Simulation summary

With TASK, we obtain for AgCu₂AsSe₄ (I4̄2m, No. 121) a density of states N(E) averaged over approximately E_F ± 0.2 eV of 0.053 states/eV per atom. Calculations on LaAg₂GeSi (I4mm, No. 107) ((001) plane strained biaxially by +2.4%, remaining dimensions unchanged) with DFT (r2SCAN) yield a density of states N(E) averaged over approximately E_F ± 0.2 eV of 0.268 states/eV per atom, a strain energy E_s of 14.40 meV atom⁻¹ and an average of the two in-plane principal stresses (tension taken as positive) of 4.375 GPa. Calculations on CsRbHg₂Bi₂ (P4mm, No. 99) with DFT-LDA yield a density of states N(E) averaged over approximately E_F ± 0.2 eV of 0.187 states/eV per atom. Calculations on Mg₆Cu₂Pd (P3̄m1, No. 164) with DFT (PBEsol) yield a density of states N(E) averaged over approximately E_F ± 0.2 eV of 0.308 states/eV per atom, a G_Hill of 26.79 GPa, a VRH Young's modulus of 70.17 GPa, an elastic tensor component C11 of 116.7 GPa, an elastic tensor component C12 of 51.53 GPa and an elastic tensor component C13 of 18.92 GPa. With DFT (PBEsol), we obtain for InGa₂Al (P4/mmm, No. 123) a density of states N(E) averaged over approximately E_F ± 0.2 eV of 0.430 states/eV per atom. Calculations on MnP-type PtSi (under biaxial strain of +3% in the (100) plane) with DFT (r2SCAN) yield a density of states N(E) averaged over approximately E_F ± 0.2 eV of 0.251 states/eV per atom, a strain energy E_s of 26.09 meV atom⁻¹ and an average of the two in-plane principal stresses (tension taken as positive) of 8.846 GPa. With DFT (r2SCAN), we obtain for TiV3C2N2 (I4/mmm) (on the lattice of TiNb3C2N2) a density of states N(E) averaged over approximately E_F ± 0.2 eV of 0.810 states/eV per atom. With r2SCAN+D3(BJ), we obtain for NbS₂ (R3m, No. 160) (same cell size and shape as NbSe₂) a density of states N(E) averaged over approximately E_F ± 0.2 eV of 1.069 states/eV per atom and a mean Fermi velocity ⟨v_F⟩ of 1.764 10⁵ m/s. Calculations on CaIr₂C₂ (Fddd, No. 70) with DFT (PBEsol) yield a density of states N(E) averaged over approximately E_F ± 0.2 eV of 0.416 states/eV per atom. Calculations on HfAg5 (P4/mmm) with vdW-DF3-opt1 yield a density of states N(E) averaged over approximately E_F ± 0.2 eV of 0.524 states/eV per atom. Calculations on Pd2Cu2Zn (I4/mmm) (on the lattice of Pd2Au2Zn) with DFT (r2SCAN) yield a density of states N(E) averaged over approximately E_F ± 0.2 eV of 0.295 states/eV per atom. With DFT (PBEsol), we obtain for Cu₈PdPt (P4/m, No. 83) (same cell size and shape as Ir₈PdPt) a density of states N(E) averaged over approximately E_F ± 0.2 eV of 0.426 states/eV per atom. With revTPSS, we obtain for SrAuBi (P6̄m2, No. 187) a density of states N(E) averaged over approximately E_F ± 0.2 eV of 0.306 states/eV per atom and a mean Fermi velocity ⟨v_F⟩ of 4.013 10⁵ m/s. Calculations on Ag₃Si (Cmmm, No. 65) with WC yield a density of states N(E) averaged over approximately E_F ± 0.2 eV of 0.327 states/eV per atom. With hybrid DFT (HSE06), we obtain for MoCuAl₄ (I4/mmm, No. 139) (same cell size and shape as TiCuAl₄) a density of states N(E) averaged over approximately E_F ± 0.2 eV of 0.131 states/eV per atom. Calculations on NiSn2 (Fm-3m) with DFT (PBEsol) (remark: doubtful) yield a density of states N(E) averaged over approximately E_F ± 0.2 eV of 0.402 states/eV per atom and a mean Fermi velocity ⟨v_F⟩ of 8.447 10⁵ m/s.